Computed values

Compound	Space group	System	Method	Remark	Result
Sr7Ag8Cr(AsO4)8	P1	-	HSE06	-	calculated bandgap energy 2.19 eV
YZr3N4	Pm-3m	interstitial Mg	r²SCAN	sensitive to the k-mesh	binding energy of a single interstitial Mg atom -7.68 eV; intercalation voltage for one added Mg atom -3.84 V
CuIn2AsTe2	I-4m2	-	HSE06	-	calculated bandgap energy 0.60 eV
Ni2Pt3	P-1, #2	oxygen at an interstitial site	r²SCAN	-	binding energy of a single interstitial O atom 0.19 eV; excess volume of the cell with one added O atom over the pristine cell 10.1 Å³; change in total magnetic moment of the cell on adding one O atom 0.45 μ_B
Hg2CdSe2S	Cmc21, #36	(1 0 0)-oriented surface	r²SCAN+rVV10	-	E_vac − E_VBM 5.89 eV
HoICl2	C2/m, #12	-	HSE06	4f levels left out	calculated minimum direct band gap 4.75 eV
cubic perovskite BaNbO3	Pm-3m	-	r²SCAN	-	ΔH_f -3.13 eV/atom
Sc5Ag3	P4/mmm, #123	-	r²SCAN	-	volume per atom 21.2 Å³/atom
CaBe2N2	P-3m1, #164	(10-11)-oriented surface	r²SCAN	-	E_vac − E_VBM 3.13 eV
K4ZnAs2	R-3m	-	r²SCAN+rVV10	-	elongation of the equilibrium crystal shape 1; flatness of the equilibrium crystal shape 1.13; Wulff area fraction of the main facet family 64 %; mean specific surface energy of the Wulff polyhedron 0.25 J m⁻²; energy of formation of a 5 nm nanocrystal -0.491 eV/atom; equilibrium morphology sphericity 0.84
Sc3ZnGa2	Cmcm, #63	(1 1 2)-oriented surface	r²SCAN	-	surface energy σ 1.37 J m⁻²
CsAuSnS3	P4/mcc, #124	(1 1 0)-oriented surface	r²SCAN+rVV10	-	surface energy σ 0.34 J m⁻²